First-principles data

When one Ru interstitial in carbon-doped oxide (SiCOH) with a methyl-to-Si ratio of 1/3 (E_F − E_VBM = E_g/2) is calculated with r²SCAN+rVV10 on r²SCAN geometries (remark: not checked against measurements; the glass is a bond-switching model), the thermodynamically stable charge state is 0.00 e. We ran r²SCAN+rVV10 on r²SCAN geometries on a-SiO2 (1 OH : 6 Si) with a single Mo interstitial (E_F − E_VBM = E_g/2) (remark: not checked against measurements; the glass is a bond-switching model; no lower charge was tried) and found that its thermodynamically stable charge state is 1 e. When an added Al atom in a-Sc2O3 (E_F − E_VBM = E_g/2) is calculated with r2SCAN meta-GGA (remark: not checked against measurements; a learned potential made the glass), the thermodynamically stable charge state is 3 e. We ran r²SCAN+rVV10 on r²SCAN geometries on an added Zn atom in a-SiO2 (E_F − E_VBM = E_g/2) (remark: not checked against measurements; a learned potential made the glass; no lower charge was tried) and found that its thermodynamically stable charge state is 0.00 e. We ran HSE06 on r²SCAN geometries on Te on As's site at the As core of the 30° Shockley partial in GaAs [F-43m] (Burgers vector 1/6⟨112⟩, line along ⟨110⟩, glide plane (111), core structure: glide set, with its core atoms paired along the line, one defect per 16.0 Å of line) (remark: not checked against measurements) and found that its thermodynamically stable defect charge state at the core, midgap Fermi level is -1 e and its lowest-formation-energy charge state in the bulk crystal, E_F at midgap is 1 e. We ran DD-PBE0 on r²SCAN geometries on one Cs interstitial in carbon-doped oxide (SiCOH) with one in four bridges being CH2 (E_F − E_VBM = E_g/2) (remark: not checked against measurements; the glass is a bond-switching model) and found that its thermodynamically stable charge state is 1 e. We ran r2SCAN meta-GGA on an added Zn atom in a-Si4O5N2 (E_F − E_VBM = E_g/2) (remark: not checked against measurements; a learned potential made the glass; no lower charge was tried) and found that its thermodynamically stable charge state is 0.00 e. We ran r2SCAN meta-GGA on an extra Co atom in amorphous SiOCN with 11% H (Fermi level at mid-gap) (remark: not checked against measurements; the glass is a bond-switching model) and found that its thermodynamically stable charge state is 0.00 e. When borosilicate glass with 4 B per 15 Si and one extra Cu atom (E_F − E_VBM = E_g/2) is calculated with PBEsol on r²SCAN geometries (remark: not checked against measurements; the glass is a bond-switching model), the thermodynamically stable charge state is 1 e. When an added Cu atom in a-CaMgSi2O6 (E_F − E_VBM = E_g/2) is calculated with r²SCAN+rVV10 on r²SCAN geometries (remark: not checked against measurements; a learned potential made the glass), the thermodynamically stable charge state is 1 e. We ran r2SCAN meta-GGA on an added La atom in a-LaAlO3 (E_F − E_VBM = E_g/2) (remark: not checked against measurements; a learned potential made the glass) and found that its thermodynamically stable charge state is 3 e. When an added Ca atom in a-Si3N4 (E_F − E_VBM = E_g/2) is calculated with DD-PBE0 on r²SCAN geometries (remark: not checked against measurements; a learned potential made the glass; no lower charge was tried; the guest binds to a flaw of the glass in some cells), the thermodynamically stable charge state is 0.00 e. We ran DD-PBE0 on r²SCAN geometries on interstitial Ni in a-SiN:H with 20 at.% H (E_F − E_VBM = E_g/2) (remark: not checked against measurements; the glass is a bond-switching model) and found that its thermodynamically stable charge state is 1 e. When amorphous SiO2 with one added V atom (E_F − E_VBM = E_g/2) is calculated with r2SCAN meta-GGA (remark: not checked against measurements; a learned potential made the glass), the thermodynamically stable charge state is 1 e. We ran DD-PBE0 on r²SCAN geometries on one Ca interstitial in carbon-doped oxide (SiCOH) with a methyl-to-Si ratio of 1/3 (E_F − E_VBM = E_g/2) (remark: not checked against measurements; the glass is a bond-switching model) and found that its thermodynamically stable charge state is 2 e. We ran PBEsol on r²SCAN geometries on an extra Bi atom in amorphous Si3N4 (Fermi level at mid-gap) (remark: not checked against measurements; a learned potential made the glass; the guest binds to a flaw of the glass in some cells) and found that its thermodynamically stable charge state is 1 e.